hexagonal nickel selenide
functional: PBEsol
bulk modulus: 138 GPa

trigonal CaZn2P2 [P-3m1, no. 164], at 20 GPa
functional: HSE06@PBE
calculated smallest direct gap: 2.280 eV